## NaClF₂ [#166]
r2SCAN meta-GGA results
magnetization M: 0.0 μ_B/atom